## 4H-Ge in P63/mmc, (0001) surface, 13.1 Å film, hydrogen-capped
DFT (PBE) results
CBM depth below vacuum: 3.9 eV

## rock-salt magnesium monoxide, (110) face, film 6.0 angstroms in thickness
r²SCAN+D4 results
CBM depth below vacuum: 2.3 eV
measured: MgO (rocksalt, Fm-3m): electron affinity 0.85 eV (300 K)

## ordered Hf0.5Zr0.5Se1.5S0.5, freestanding sheet
DFT (PBE) results
CBM depth below vacuum: 5.2 eV

## Si3N4 (trisilicon tetranitride), thin film exposing the (0001) face, roughly 7 Å in thickness, outermost N sites occupied by As
DFT (PBE) results
CBM depth below vacuum: 4.2 eV

## Ga2AlP2Sb in P3m1, (11-20) surface, 4.1 Å film
PW91 results
CBM depth below vacuum: 3.5 eV

## hexagonal diamond elemental silicon, (10-10) face, 16.6 Å thick hydrogen-passivated film
HSEsol results
CBM depth below vacuum: 3.7 eV

## ordered Mg0.5Hg0.25Zn0.25Se in Cm, (010) face, film 4.2 angstroms in thickness
DFT (PBEsol) results
CBM depth below vacuum: 3.7 eV

## ordered BiSbS1.5Te1.5 in Cm, (010) face, film 4.1 angstroms in thickness
hybrid DFT (HSE06) results
CBM depth below vacuum: 3.3 eV